According to PBEsol, monoclinic Ge3Si5 (Cm) has a conduction-band effective mass of 0.26 mₑ.

At the PBE+D3(BJ) level, the (110) face of gamma-copper iodide (8.4 Å thick film) shows an electron affinity χ of 3.0 eV. As measured, CuI (F-43m) has an electron affinity of 2.1 eV.

At the PBE+D3(BJ) level, a neutral missing Mo atom (v_Mo) in hexagonal TaWMo2Se8 (P-6m2) (36-atom supercell) shows a N(E) within ~0.4 eV of EF of 0.464 states/eV per atom.

At the PBE level, the (0001) face of hexagonal NaMo3S3 (P63/m) (6.6 Å thick film) shows an avg. NN distance rNN of 2.508 Å, a height difference between the highest and lowest nuclei in the film of 4.423 Å and a minimum interatomic distance of 2.449 Å.

According to r²SCAN, a neutral Mn vacancy in MnPtSb (F-43m) (24-atom cell) has a N(E) within ~0.4 eV of EF of 0.401 states/eV per atom, a spin polarization near the Fermi level of 18.97 %, a M_tot per cell of 27.83 μ_B and a largest single-site spin moment (m_max) of 4.100 μ_B.

At the PBE level, the (100) face of beta-InGaO3 (6.5 Å thick film) shows an electron affinity χ of 4.9 eV.

According to r2SCAN+SOC, the (001) face of cubic thorium dodecaboride (ThB12) (Fm-3m) (7.6 Å thick film) has a γ_surf of 3.7 J m-2.

At the PBEsol level, the (110) face of orthorhombic WCuAl4 (Cmme) (4.5 Å thick film) shows a N(E) within ~0.2 eV of EF of 0.594 states/eV per atom.

According to PBEsol, hexagonal manganese telluride (MnTe) (P63/mmc) (remark: not the ground state) has a magnetic moment of 1.8 μ_B/atom.

At the r2SCAN+SOC level, Ge on the Sb site (Ge_Sb) (site 2 of 5) in monoclinic In2Ga4PSb5 (Pm) (1 out of 10) shows a N(E) within ~0.4 eV of EF of 0.138 states/eV per atom.

At the r²SCAN level, neutral H at an interstitial site (H_i) in orthorhombic KNa4Cl5 (Immm) (30-atom supercell) shows a M_tot per cell of 1 μ_B and a largest single-site spin moment (m_max) of 0.348 μ_B.

At the PBEsol level, the (100) surface of ZrTiO4 (Pmma) (7.8 Å film) shows a γ_surf of 0.8 J m-2.

At the r²SCAN level, the (110) face of gamma-copper(I) bromide (6.1 Å thick film) shows an avg. NN distance rNN of 2.370 Å, a height difference between the highest and lowest nuclei in the film of 4.570 Å and a minimum interatomic distance of 2.337 Å.

According to PBEsol, hexagonal LaCo3NiZn (P-6m2) (remark: doubtful) has a N(E) within ~0.4 eV of EF of 1.053 states/eV per atom.

At the PBE level, the (010) face of orthorhombic CoFe (Cmme) (4.0 Å thick film) shows a N(E) within ~0.2 eV of EF of 0.979 states/eV per atom, a spin polarization near the Fermi level of -67.29 % and a largest single-site spin moment (m_max) of 2.743 μ_B.

According to PBEsol, a neutral Ga interstitial (Ga_i) in rhombohedral InGaNSb (R3m) (28-atom supercell, elemental reference states) has a formation energy of 1.4 eV.